Calculations on orthorhombic NbO(N2H6)F5·H2O (space group Pnma, #62) with r2SCAN+rVV10 yield a volume of 8 Å³/atom.
With r2SCAN+rVV10, we obtain for tetragonal Tl2NaCsBr8 (space group I-4, #82) a volume of 36 Å³/atom.